First-principles data

compound  space group  case  functional  remark  result  measured
Hf$_3$ZrO$_8$  P-4m2  (001) plane strained biaxially by -1%  DFT-PBEsol  -  atomic volume 10.7 Å^3/atom  -
Hf$_4$Zr$_2$FeAs$_2$  Amm2  -  DFT-HSE06  -  electronic DOS in a window of about ±0.2 eV centered on the Fermi energy 0.485 states/eV per atom  -
Pb$_5$ZnS$_3$Te$_3$  P3m1  -  DFT-r2SCAN  -  crystallographic density D$_x$ 7.444 g/cm^3; nearest-neighbor distance averaged over all atoms 2.920 Å; a-axis lattice constant 4.324 Å; length of lattice vector c 21.78 Å; mean bond length between the Zn site and its 6 nearest neighbours 2.899 Å  -
Pb$_4$Ga$_4$GeS$_{12}$  P-42$_1$c  (001) plane strained biaxially by +2.4%  r²SCAN+rVV10  -  strain energy 6.063 meV/atom; half-trace of the in-plane stress tensor (compression negative) 1.622 GPa  -
FeNi$_6$Sb  P4/mmm  -  PET-OMat-S (machine-learned potential)  -  atomic volume 12.0 Å^3/atom  -
Fe$_5$Pt$_4$Co  P4/mmm  -  DFT-PBEsol  -  aggregate shear-wave velocity V$_S$ 2.690 km/s; Θ$_D$ (elastic) 381.1 K  -
Ge3SnC4  Pm  -  GFN1-xTB (tight binding)  -  atomic volume 13.6 Å^3/atom  -
Mg$_4$Sn$_4$Te$_3$SSe$_4$  P1  -  GLLB-SC  -  computed energy gap 1.41 eV  -
vanadyl phosphate  P4/nmm  P4/nmm symmetry prior to optimization  DFT-PBEsol  -  bulk elastic modulus 51 GPa  -
CdSn$_2$Te$_3$  I4/mmm  -  MACE-MPA-0 (machine-learned potential)  -  E$_f$ -0.31 eV atom⁻¹  -
Ti$_3$TaMn$_4$  C2/m  -  r²SCAN+rVV10  -  E$_f$ -0.13 eV atom⁻¹  -
YBiO$_2$Te  P2$_1$/m  at the lattice parameters of LaBiO$_2$Te  DFT-HSE06  -  computed smallest direct gap 2.269 eV; median energy of optical transitions 4.577 eV  -
Hf$_2$Mn$_6$B  Fm-3m  -  DFT-r2SCAN  -  computed energy gap 0.00 eV  -
CsAuZnSe2  Cmme  -  DFT-PBEsol  -  atomic volume 28.0 Å^3/atom  -
CdHfF6  R-3  -  DFT-PBEsol  -  a-axis lattice constant 5.937 Å; length of lattice vector c 14.62 Å; crystallographic density D$_x$ 4.518 g/cm^3; nearest-neighbor distance averaged over all atoms 2.030 Å  -
Pd$_2$B  Pnnm  under an applied pressure of 4 GPa  vdW-DF-cx  -  computed energy gap 0.00 eV  -
Co2Si  Fm-3m  -  AM05  -  electronic DOS in a window of about ±0.2 eV centered on the Fermi energy 1.418 states/eV per atom; average v$_F$ 3.022 10⁵ m/s; spin polarization around the Fermi energy -42.01 %; maximum atom-resolved spin moment 0.300 μB  -
Ti3ZrBi2P2  P-6m2  at 10 GPa  r²SCAN+SOC  -  electronic DOS in a window of about ±0.4 eV centered on the Fermi energy 0.449 states/eV per atom  -
InScAl$_2$N$_4$  P3m1  -  DFT-PBEsol  -  bulk elastic modulus 165 GPa  -
Cs$_2$YBiS$_4$  P2/m  -  PET-OMAD-S (machine-learned potential)  without LO-TO splitting  top zone-centre optical mode 257 cm⁻¹  -
Y$_2$Pt$_3$PdAl$_2$  P3m1  -  MACE-MPA-0 (machine-learned potential)  -  isotropic shear modulus μ (Hill approximation) 49.52 GPa; VRH Young's modulus 129.5 GPa; elastic stiffness constant C$_{11}$ 186.7 GPa; elastic stiffness constant C$_{12}$ 95.56 GPa; elastic stiffness constant C$_{13}$ 69.79 GPa; elastic stiffness constant C$_{33}$ 169.7 GPa  -
rutile SnO2  P42/mnm  +3% biaxial strain in the (100) plane, other dimensions held  DFT-PBEsol  doubtful: the gap is so narrow that the bands may be inverted  electron effective mass m* 0.13 m₀  unstrained SnO2 (P42/mnm): electron mass = 0.3 m_e (density-of-states)
potassium cyanide  Cc  under an applied pressure of 1 GPa  DD-PBE0  -  computed smallest direct gap 9.846 eV; median energy of optical transitions 15.25 eV  -
Co$_5$Ir$_2$  C2/m  -  BEEF-vdW  -  computed energy gap 0.00 eV  -